{"formula": "H2CdF4", "sg": "No. 12", "case": "2.5 GPa", "xc": "DFT-HSE06", "calculated band gap [eV]": 6.89}
{"formula": "In3Ga2AsSb4", "sg": "No. 160", "case": "under biaxial strain of +1% in the (0001) plane", "xc": "DFT-r2SCAN", "ε_⊥ (normal to the (0001) plane) [%]": -0.522}
{"formula": "TaWCo6", "sg": "No. 25", "xc": "rev-vdW-DF2", "remark": "doubtful: it includes the strain energy of another functional's geometry", "enthalpy of formation [eV per atom]": -0.16}
{"formula": "Pb4MnSe4Te", "sg": "I-4", "xc": "DFT (LDA)", "enthalpy of formation [eV per atom]": -0.32}